Computed values

Compound	Symmetry	System	Theory	Remark	Result
intermetallic Rh₃NiGa₂	P3̄m1	-	GGA-PBEsol	-	DOS near E_F (about ±0.2 eV) 0.933 states/eV per atom; spin polarization near the Fermi level -22.15 %; Voigt–Reuss–Hill shear modulus 71.92 GPa; VRH Young's modulus 194.7 GPa; elastic constant C11 358.7 GPa; elastic constant C12 179.3 GPa
La3Se4	I-43d	I substituting for Se, 1 in 16	r²SCAN	-	a 9.160 Å; doped-site bond distance d_avg, averaged over the 9 nearest neighbours 3.399 Å; ΔV/V (per-atom volumes) 1.797 %
intermetallic Y₄GaAu₃	Cm	-	PET-OMAD-S (machine-learned potential)	doubtful: the cell and its end members may not have kept one structure	enthalpy of mixing ΔH_mix from the Cmcm end members YGa and YAu 21.09 meV/atom
ordered CuSi₀.₅Ge₀.₅O₃	Pmm2	-	r²SCAN+D3(BJ)	doubtful: the cells may be in different spin or electronic states, so their differences needn't come from the stated change	enthalpy of mixing ΔH_mix from the Pmma end members CuSiO₃ and CuGeO₃ 78.15 meV/atom
intermetallic SrZn₂Al₆	P4/mmm	point defect Ba_Sr, on 1 of 4 sublattice sites	r²SCAN+SOC	-	substitutional energy 0.37 eV
BeCdSn₂As₄ (beryllium cadmium tin arsenide)	I4̄	(1 0 0) surface plane, slab thickness = 8.7 Å	GGA-PBEsol	-	specific surface energy 0.75 J m⁻²
PdTeI2	P21/m	sheet, 2 layers	optB88-vdW	-	electron affinity (EA) 5.57 eV
ordered Mg₀.₂₅Cd₀.₁₂₅Zn₀.₆₂₅O	R3m	point defect Cuᵢ (q = 0), 48-atom simulation cell, with respect to the elemental phases	r²SCAN+rVV10	-	E_form 2.23 eV
intermetallic AuAl	P4/nmm	(1 1 0) surface plane, slab thickness = 10.0 Å	vdW-DF-cx	-	work function Φ 4.46 eV
intermetallic Y₃Pd₈Cu	Cm	point defect Cᵢ (q = 0), periodic cell with 36 atoms	r²SCAN+SOC	-	DOS near E_F (about ±0.4 eV) 0.430 states/eV per atom
Yb₉Si₁₃Ge₂	P1	small pair separation	r²SCAN	doubtful	DOS near E_F (about ±0.4 eV) 4.099 states/eV per atom; energy change ΔE on forming the pair from isolated defects -0.290 eV
YZr₄N₄ (yttrium zirconium nitride)	I4/m	(0 0 1) surface plane, slab thickness = 4.5 Å	HSE	-	theoretical band gap E_g 0.00 eV
MnPt₇Si₂ (manganese platinum silicide)	I4/mmm	(1 0 0) surface plane, slab thickness = 3.9 Å	HSE12s	not the ground state; doubtful: it includes the strain energy of another functional's geometry	specific surface energy 1.86 J m⁻²
ruthenium monoboride (RuB)	-	(101̄0) thin film, with a thickness of about 12 Å	HSE	-	work function Φ 5.14 eV
CaCdGe	P4/nmm	-	PET-OMat-S (machine-learned potential)	-	mean atomic volume 24.4 Å3/atom
Mg6Cd15Sb2Te19	Cm	close pair	LDA	doubtful: it includes the strain energy of another functional's geometry	energy change ΔE on forming the pair from isolated defects -0.548 eV